Calculated properties

r2SCAN on r2SCAN+rVV10 geometries run on polar o-phase (Pca21) ZrO2 (011) film with 8 layers of metal ions and vacuum on both sides, polar axis c, with 1 × (O replaced by NH) on each face per 38 Å² cell (remark: not checked against measurements; includes the effect of the field from its faces' net charge; it may have no barrier to the lower form; only metastable) finished: surface excess energy per unit area, averaged over the top and bottom surfaces and referenced to the crystal and free NH3 and H2O at 0 K = 2.174 J m-2, energy above the monoclinic bulk (space group P21/c), with NH3 and H2O referenced to the free molecules at 0 K = 691.8 meV per cation
PBEsol on r2SCAN+rVV10 geometries run on polar o-phase (Pca21) Hf0.5Zr0.5O2 (101) film with 8 layers of metal ions and vacuum on both sides, polar axis c, Hf and Zr in alternate planes, with 3 × (O added as a peroxide) on each face per 37 Å² cell (remark: not checked against measurements; includes the effect of the field from its faces' net charge) finished: slab energy in excess of the bulk crystal and free O2 at 0 K, divided by the total area of both surfaces = 2.051 J m-2, E_rel w.r.t. monoclinic P21/c bulk and O2(g) at 0 K = 644.2 meV per cation
r2SCAN+rVV10 run on vacuum-separated HfO2 (001) slab containing 4 cation planes and constructed from the tetragonal structure (space group P42/nmc), indexed on a 3.6 × 3.6 × 5.2 Å cell, with 2 × (O replaced by 2 F) on each face per 25 Å² cell (remark: not checked against measurements; the film left that phase as it relaxed, and what it became depends on the search) finished: surface excess energy per unit area, averaged over the top and bottom surfaces and referenced to the crystal and free HF and H2O at 0 K = -1.466 J m-2, energy above the monoclinic bulk (space group P21/c), with HF and H2O referenced to the free molecules at 0 K = -453.9 meV per cation
r2SCAN+rVV10 run on unsupported orthorhombic TiO2(001) film (α-PbO2 type, Pbcn, 2 cation layers), indexed on a 4.5 × 5.5 × 4.9 Å cell, bare (remark: not checked against measurements; the film left that phase as it relaxed, and what it became depends on the search) finished: surface excess energy per unit area relative to the parent crystal, averaged over both sides = 1.168 J m-2
r2SCAN on r2SCAN+rVV10 geometries run on wurtzite ZnO (0001) slab model (space group P63mc, 6 cation layers, no substrate), 2×2 cell, with 4 × (Cl⁻ added on the positive face and H⁺ added on the negative face) per 36 Å² cell (remark: not checked against measurements; includes the effect of the field from its faces' net charge) finished: slab energy in excess of the bulk crystal and free HCl at 0 K, divided by the total area of both surfaces = 0.519 J m-2, relative energy (bulk P63mc wurtzite plus free HCl at 0 K set to zero) = 97.6 meV per cation
PBEsol on r2SCAN+rVV10 geometries run on unsupported GaN(110) film (NaCl structure, Fm-3m, 12 cation layers), bare (remark: not checked against measurements; the film's outer layers changed phase; it may have no barrier to the lower form; only metastable) finished: surface excess energy per unit area relative to the parent crystal, averaged over both sides = 1.361 J m-2